DFT results

zinc-blende boron nitride, H_i center, charge -1 | PBEsol | H–N distance (4th to 6th nearest N atoms) 1.87 Å | k_stretch(H–N) for the 4th–6th nearest N 5.9 eV/Å²
wurtzite aluminium nitride (P6_3mc), H_i center, charge +1 | r2SCAN | shortest H–N interatomic distance 1.01 Å | shortest H–Al interatomic distance 1.96 Å | H–Al distance (2nd to 4th nearest Al atoms) 2.34 Å